r²SCAN + spin-orbit coupling run on VCr₃Pt₁₂ in P4/mmm finished: anisotropy constant K = -0.23 MJ/m³, anisotropy energy E_ani = -0.084 meV per magnetic atom
r²SCANh run on Ti5Si3 in P63/mcm finished: formation energy from the elements = -0.8 eV/atom [experiment: formation enthalpy = -580 kJ/mol (298 K)]
HSE run on α-quartz SiO₂, N–F complex (N_{O}–F_{O}) (remark: F_O–N_O(0) is lower with its parts further apart) finished: ε(2−/0) − Ev = 6.30 eV, Ec − ε(2−/0) = 1.51 eV
r²SCAN run on Y₄Ru₂Au in R-3m, Mössbauer hyperfine parameters of 197Au finished: electric quadrupole splitting at the gold nucleus = 0.09 mm/s, electric field gradient (EFG) Vzz at gold nuclei = 0.85 ×10²¹ V/m², asymmetry parameter of the electric field gradient at Au = 0.00
r²SCAN run on MgZn₃S₄ in Pm finished: per-axis rms displacement of Mg atoms from equilibrium at 298 K = 0.106 Å, per-axis rms displacement of Zn atoms from equilibrium at 298 K = 0.105 Å, per-axis rms displacement of S atoms from equilibrium at 298 K = 0.093 Å
r²SCAN run on Y3Ir2Si2 in Pbcm finished: electric field gradient (EFG) Vzz at iridium nuclei = 34.4 ×10²¹ V/m², asymmetry parameter of the electric field gradient at Ir = 0.17, Ir quadrupolar coupling magnitude = 678 MHz, highest zero-field quadrupole resonance frequency of the Ir nuclei = 341 MHz
r²SCAN run on Ba2TiSi2O8 in P4bm, neutral Si vacancy, Si-rich finished: ΔEf = 12.1 eV
r²SCAN shifted to the HSE06 gap run on Rb₂CaPd₃F₁₂ in P-1 finished: calculated absorption onset energy minus bandgap = 0.11 eV, absorption threshold for vertical transitions at α = 10 μm⁻¹ = 3.07 eV, absorption coefficient at 589 nm from direct transitions = 0.00 per μm, ideal solar cell efficiency η (thickness L = 0.5 μm, direct absorption) = 7.3 %